Computed values

Mg4Rh3Ag [R-3m] was studied in DFT-r2SCAN, where its K0 equals 113 GPa.